Calculated properties

With DFT (LDA), we obtain for MoO2 in #205 a net spin moment of 0.46 μB per atom.